First-principles data

1. amorphous InGaZnO4 with 6.9 OH per nm², reaction O-H* + Hf(MeCp)2Me(OMe) → O-Hf(MeCp)2(OMe)* + CH4 (Hf(MeCp)2Me(OMe) = methoxo(methyl)bis(methylcyclopentadienyl)hafnium), 1.16 nm² cell: optB88-vdW//r²SCAN+rVV10 (remark: r2SCAN+rVV10 missed its lab check on barriers; one patch of a glass that a learned potential made; the slab has a lower form) activation barrier from the adsorbed state 0.57 eV, transition-state energy relative to the separated reactants -1.17 eV
2. wurtzite CoO(0001) with 5.7 bridging OH per nm² (a model of cobalt's native oxide), carrying the product of Ru(dmbd)(CO)3 → Ru(dmbd)(CO)2* + CO, reaction Ru(dmbd)(CO)2* + H2 → Ru(dmbd)(CO)(H2)* + CO, 1.40 nm² of surface per supercell: r²SCAN+rVV10 (remark: not checked against measurements; a higher saddle may lie on the way; a lower path may exist; other bonds change too; the ligand could probably leave far faster unaided) activation barrier from the adsorbed state 1.44 eV, transition-state energy relative to the separated reactants 1.33 eV
3. hydroxylated (0001) face of hexagonal La2O3 at an areal OH density of 10.0 nm⁻², reaction Ru(EtCp)2 → Ru(EtCp)* + EtCp* (Ru(EtCp)2 = bis(ethylcyclopentadienyl)ruthenium), 1.20 nm² of surface per supercell: r²SCAN+rVV10 (remark: this method missed its lab check on barriers; crowded by its periodic images; the saddle covers only part of the step; the slab has a lower form; the surface has many forms, and lower ones may exist) activation barrier from the adsorbed state 2.82 eV, transition-state energy relative to the separated reactants 1.82 eV
4. dimerized (100) face of Si0.5Ge0.5 (2×1 reconstruction, every dimer atom singly H-terminated), reaction Si-H* + MoF6 → Si-F* + MoHF5, 1.22 nm² of surface per supercell: r²SCAN+rVV10 (remark: this method missed its lab check on barriers; an electron probably moves on adsorption; one random arrangement of the alloy; the path was followed in a higher electronic state) activation barrier from the adsorbed state 0.87 eV
5. (0001) face of ruthenium with atomic oxygen adsorbed in one of every four hcp hollows (2×2 periodicity), reaction Hf(OtBu)4 → C16H35HfO4* + H* (by C-H scission, on the surface's metal atoms; Hf(OtBu)4 = tetrakis(tert-butoxo)hafnium), 1.76 nm² of surface per supercell: optB88-vdW//r²SCAN+rVV10 (remark: r2SCAN+rVV10 missed its lab check on barriers; includes a rearrangement of the surface) activation barrier from the adsorbed state 0.58 eV
6. amorphous HfO2 surface with an OH density of 6.7 nm⁻², reaction C11H19O2* + H2O → Hthd + OH* at a full inhibitor layer of 2,2,6,6-tetramethyl-3,5-heptanedione (enol) (bound by Hthd + OH* → C11H19O2* + H2O; 1.7 per nm²), 1.19 nm² of surface per supercell: r²SCAN+rVV10 (remark: this method missed its lab check on layers' densities and losses; crowded by its periodic images; one patch of a glass that a learned potential made) activation barrier from the adsorbed state 1.85 eV, transition-state energy relative to the separated reactants 0.69 eV
7. amorphous Si3N4 with 4.3 F and 4.3 NH per nm², reaction Ru(EtCp)2 → Ru(EtCp)* + EtCp* (opening one of the surface's Si-N bonds; Ru(EtCp)2 = bis(ethylcyclopentadienyl)ruthenium), 1.16 nm² cell: rev-vdW-DF2//r²SCAN+rVV10 (remark: r2SCAN+rVV10 missed its lab check on barriers; crowded by its periodic images; its edge-sharing tetrahedra may be unusually reactive; one patch of a glass that a learned potential made; the slab has a lower form) activation barrier from the adsorbed state 2.88 eV
8. hydroxylated monoclinic ZrO2(-111), with 4.5 bridging OH per nm², carrying the product of Ru(C6H6)(chd) → Ru(C6H6)* + chd, reaction Ru(C6H6)* + H2 → RuH(C6H6·H)*, 1.33 nm² of surface per supercell: r²SCAN+rVV10 (remark: not checked against measurements; a lower path may exist) activation barrier from the adsorbed state 0.46 eV, transition-state energy relative to the separated reactants 0.28 eV